a mean-field microkinetic model on RPBE//rev-vdW-DF2 (worse than guessing on published processes) predicts that thermal ALD cycle RuO$_4$/purge/CH$_3$CH$_2$I/purge/H$_2$/purge for Ru growth on Ru(0001) (doses: 10 Pa for 2 s then 100 Pa for 10 s then 100 Pa for 10 s, with 5 s purges) (remark: this model missed its lab check) has a lowest deposition temperature within the ALD window, scanned from 50 to 400 °C of 175 °C and a high-temperature end of the ALD window for a scan from 50 to 400 °C of 375 °C.

PBE0-D3(BJ)/SMD//B3LYP-D4 with no outer waters gives [Ru(C$_2$H$_3$N$_3$)(H$_2$O)$_5$]³⁺ + C$_2$H$_3$N$_3$ ⇌ [Ru(C$_2$H$_3$N$_3$)$_2$(H$_2$O)$_4$]³⁺ + H$_2$O in water (ligand, in any protonation state: 1,2,4-triazole) (remark: the same calculation in ωB97M-V/SMD missed its lab check; the method's mean absolute error on like measurements is 8.8 log units) a log10 of the complex formation constant at 25 °C of 9.1.

r²SCAN + a wind-force scattering model gives the exchange of a solute Al atom with a neighboring Mo vacancy in cubic molybdenum (Mo) (Im$\bar{3}$m) (2.73 Å jump with fractional vector 0.5, 0.5, 0.5) (remark: this method missed its lab check; its sign is often wrong in transition metals) a wind effective valence times resistivity, K, with the current parallel to the atomic jump (negative sign for a wind force along the electron flow) of 45 μΩ·cm.

LAK on r²SCAN geometries predicts that an O atom (bonded to 2 In and 1 Ga; 3.96 Å from the defect) at interstitial H (charge -1; as H on metal; nearest metals Ga at 1.6 Å, Ga at 2.2 Å, In at 2.2 Å, Ga at 2.8 Å and Zn at 3.0 Å) in amorphous InGaZnO$_4$ quenched at 270 K/ps (remark: such values missed their lab check; a learned potential made the glass; usually not the lowest form at this charge) has a ¹⁷O quadrupolar coupling constant C_Q of 4.42 MHz.

r²SCAN+rVV10 gives the short-circuited NiSi$_2$/o-ZrO$_2$/NiSi$_2$ heterostructure (polar Pca2_1 phase, Si-terminated electrodes, all layers (111)-oriented) (6 cation planes thick, fluorite-type NiSi2 strained to fit the film, abrupt single-domain model, polarization counted from cubic fluorite, at the interface that the polarization points away from) (remark: not checked against measurements; the electrode is strained by up to 5.6%; the film reconstructed here) an interplanar distance from the film's interfacial cation layer to the nearest electrode plane of 2.61 Å, a buckling of the interfacial electrode plane of 0.25 Å, a total Bader charge in the interface-side half of the electrode slab of 3.04 e/nm², an average Bader charge per O atom in the film's outermost O layer of -1.40 e and a greatest out-of-plane protrusion of the film's O atoms past its interfacial cation layer of 1.20 Å.

rev-vdW-DF2//r²SCAN+rVV10 predicts that the removal of one surface atom as AlF3(g) on initially unpassivated aluminum (111) surface with fluorine adsorbed to an areal density of 10.9 atoms/nm² (0.83 nm² cell) (remark: not checked against measurements; a rebuilt layer, which a real surface needn't reach; an upper bound) has an energy required for removal at the least strongly held site found, any ligands being taken from the surface of 1.77 eV.

harmonic transition-state theory on optB88-vdW//rev-vdW-DF2 gives the reaction cyclo[CH2CH2CH2CH2CH2CH]* → cyclo[CH2CH2CH2CH2CHCH]* + H* on Mo/N-terminated β-Mo2N(001) (remark: the same calculation in rev-vdW-DF2 missed its lab check on barriers) a decadic logarithm of the forward rate coefficient in s⁻¹ at 200 °C of 8.5, a decadic logarithm of the forward rate coefficient in s⁻¹ at 300 °C of 9.4, a decadic logarithm of the forward rate coefficient in s⁻¹ at 400 °C of 10.0 and a 300 °C reverse rate constant per site at unit coverages, log10(k/s⁻¹) of 8.3.

RPBE//rev-vdW-DF2 gives the AlH$_2$(acac)/Rh(111) adsorption system (acac: acetylacetonate) (remark: the same calculation in rev-vdW-DF2 missed its lab check; some starts fell apart, so it may be short-lived) a binding energy to the surface (negative if bound) of -0.43 eV and a formation energy w.r.t. Al(s) + CH$_4$(g) + H$_2$O(g) + H$_2$(g) of 4.76 eV.